| Formula | Symmetry | System | Functional | Remark | Result |
|---|---|---|---|---|---|
| brownmillerite-type C2A | - | electron transport | r2SCAN + spin-orbit coupling | - | thermopower at 900 K for a doping level of 1e+18 cm⁻³ -547 uV/K; thermopower at 900 K for a doping level of 1e+19 cm⁻³ -350 uV/K; thermopower at 900 K for a doping level of 1e+20 cm⁻³ -166 uV/K |
| langasite-type Ba3Ga2Ge4O14 | - | electron transport | r2SCAN + spin-orbit coupling | - | thermopower at 900 K for a doping level of 1e+18 cm⁻³ -512 uV/K; thermopower at 900 K for a doping level of 1e+19 cm⁻³ -317 uV/K; thermopower at 900 K for a doping level of 1e+20 cm⁻³ -140 uV/K |
| delafossite YCuO2 | R-3m | electron transport | HSE06 + spin-orbit coupling | - | thermopower at 900 K for a doping level of 1e+18 cm⁻³ -701 uV/K; thermopower at 900 K for a doping level of 1e+19 cm⁻³ -503 uV/K; thermopower at 900 K for a doping level of 1e+20 cm⁻³ -308 uV/K; thermopower at 900 K for a doping level of 1e+21 cm⁻³ -136 uV/K |
| cubic NbPtGa | F-43m | p-type transport | r2SCAN + spin-orbit coupling | The undoped crystal's own electrons and holes change the coefficient by 10 μV/K or more up to 10¹⁸ per cm³ at 600 K and up to 10¹⁹ at 900 K, and the second set's often at heavier doping and lower temperature too. Those values hang on the gap, and on giving electrons and holes the same relaxation time. HSE06 gives these bands a gap of 0.92 eV | thermopower at 900 K for a doping level of 1e+18 cm⁻³ 44 uV/K; thermopower at 900 K for a doping level of 1e+19 cm⁻³ 417 uV/K; thermopower at 900 K for a doping level of 1e+20 cm⁻³ 315 uV/K; thermopower at 900 K for a doping level of 1e+21 cm⁻³ 141 uV/K |
| triclinic RuMo2Se4 | P-1 | electron transport | r2SCAN + spin-orbit coupling | The undoped crystal's own electrons and holes change the coefficient by 10 μV/K or more up to 10¹⁸ per cm³ at 600 K and up to 10¹⁹ at 900 K, and the second set's often at heavier doping and lower temperature too. Those values hang on the gap, and on giving electrons and holes the same relaxation time. r2SCAN usually makes a gap too narrow. HSE06 gives these bands a gap of 0.85 eV | thermopower at 900 K for a doping level of 1e+18 cm⁻³ -57 uV/K; thermopower at 900 K for a doping level of 1e+19 cm⁻³ -247 uV/K; thermopower at 900 K for a doping level of 1e+20 cm⁻³ -288 uV/K; thermopower at 900 K for a doping level of 1e+21 cm⁻³ -118 uV/K |
| orthorhombic magnesium orthostannate | Pbam | electron transport | r2SCAN + spin-orbit coupling | - | thermopower at 900 K for a doping level of 1e+18 cm⁻³ -496 uV/K; thermopower at 900 K for a doping level of 1e+19 cm⁻³ -300 uV/K; thermopower at 900 K for a doping level of 1e+20 cm⁻³ -127 uV/K |
| monoclinic Rb2Te5 | C2/m | electron transport | HSE06 + spin-orbit coupling | - | thermopower at 900 K for a doping level of 1e+18 cm⁻³ -447 uV/K; thermopower at 900 K for a doping level of 1e+19 cm⁻³ -470 uV/K; thermopower at 900 K for a doping level of 1e+20 cm⁻³ -279 uV/K; thermopower at 900 K for a doping level of 1e+21 cm⁻³ -93 uV/K |
| cubic ordered Mg0.25Cd0.75Se | P-43m | p-type transport | HSE06 + spin-orbit coupling | - | thermopower at 900 K for a doping level of 1e+18 cm⁻³ 697 uV/K; thermopower at 900 K for a doping level of 1e+19 cm⁻³ 499 uV/K; thermopower at 900 K for a doping level of 1e+20 cm⁻³ 306 uV/K; thermopower at 900 K for a doping level of 1e+21 cm⁻³ 142 uV/K |
| RbAsO2 | Pbcm | electrons | r2SCAN + spin-orbit coupling | - | thermopower at 900 K for a doping level of 1e+18 cm⁻³ -831 uV/K; thermopower at 900 K for a doping level of 1e+19 cm⁻³ -633 uV/K; thermopower at 900 K for a doping level of 1e+20 cm⁻³ -434 uV/K; thermopower at 900 K for a doping level of 1e+21 cm⁻³ -237 uV/K |
| Pd5GaP | P4/mmm | electrons | r2SCAN + spin-orbit coupling | The undoped crystal's own electrons and holes change the coefficient by 10 μV/K or more up to 10²¹ per cm³ at 300 K, up to 10²¹ at 600 K and up to 10²¹ at 900 K, and the second set's often at heavier doping and lower temperature too. Those values hang on the overlap, and on giving electrons and holes the same relaxation time. r2SCAN can close a real gap | thermopower at 900 K for a doping level of 1e+18 cm⁻³ -5 uV/K; thermopower at 900 K for a doping level of 1e+19 cm⁻³ -5 uV/K; thermopower at 900 K for a doping level of 1e+20 cm⁻³ -6 uV/K; thermopower at 900 K for a doping level of 1e+21 cm⁻³ -12 uV/K |
| TbVO4 | I41/amd | electrons | HSE06 | - | thermopower at 900 K for a doping level of 1e+18 cm⁻³ -651 uV/K; thermopower at 900 K for a doping level of 1e+19 cm⁻³ -453 uV/K; thermopower at 900 K for a doping level of 1e+20 cm⁻³ -259 uV/K; thermopower at 900 K for a doping level of 1e+21 cm⁻³ -97 uV/K |
| orthorhombic CdC10N2H8I2 | Cmmm | p-type transport | HSE06 + spin-orbit coupling | - | thermopower at 900 K for a doping level of 1e+18 cm⁻³ 668 uV/K; thermopower at 900 K for a doping level of 1e+19 cm⁻³ 469 uV/K; thermopower at 900 K for a doping level of 1e+20 cm⁻³ 269 uV/K; thermopower at 900 K for a doping level of 1e+21 cm⁻³ 57 uV/K |